First-principles data

PBEsol gives the (10-10) face of hexagonal Sc6FeSe2 in P-62m, No. 189 (6.3 Å thick) a surface energy of 0.9 J/m².